DFT results

| Compound | Symmetry | Theory | G_H [GPa] | E_VRH [GPa] | Highest phonon frequency at q = 0 for the cell used in the calculation [1/cm] | Mixing energy relative to Ba4Se3Te and Sr4Se3Te in the I4/mmm structure [meV per atom] | ν_H | v_L (polycrystal) [km s⁻¹] |
|---|---|---|---|---|---|---|---|---|
| BaSr3Se3Te | No. 71 | PET-OMAD-S (machine-learned potential) | 23.09 | 57.89 | 161.2 | 22.58 | 0.254 | 3.814 |